formula & space group & system & method & volume per atom [A^3/atom] \\
\hline
NiFeSi2 & P21 & +2% uniaxial strain parallel to [100] & PBE & 11.2 \\